Simulation summary

an extra Cl atom in amorphous W64B20N16 (mean over cells) was studied in DFT (r2SCAN) (remark: not checked against measurements; a most stable site has a host atom moved to another place, and a lower one may have been missed; a learned potential made the glass), where its zero-point energy correction to E_sol at the most stable site, Cl2(g) reference equals 0.03 eV.
Within DFT (r2SCAN), a single S atom inserted into amorphous Ti35Al15N50 (mean value for the set of cells) (remark: not checked against measurements; a site's energy may be too low, if the glass itself settled; a most stable site has a host atom moved to another place, and a lower one may have been missed; the glass itself settled at a site, which makes this unsure; a learned potential made the glass) is found to have a zero-point correction to the solution energy at the most stable site (from triplet S2 gas) of 0.03 eV.
Within DFT (r2SCAN), an extra He atom in amorphous Ti37Al27C36 (mean over cells) (remark: not checked against measurements; a site's energy may be too low, if the glass itself settled; a cell of the glass isn't fully settled; a most stable site has a host atom moved to another place, and a lower one may have been missed; a learned potential made the glass) is found to have a zero-point correction to the solution energy at the most stable site (from He gas) of 0.09 eV.
Within DFT (r2SCAN), a single H atom inserted into amorphous TaC (mean value for the set of cells) (remark: not checked against measurements; the glass itself settled at a site, which makes this unsure; a learned potential made the glass) is found to have a zero-point energy correction to E_sol at the most stable site, H2(g) reference of 0.06 eV and a ΔZPE of the diffusion activation energy of -0.03 eV.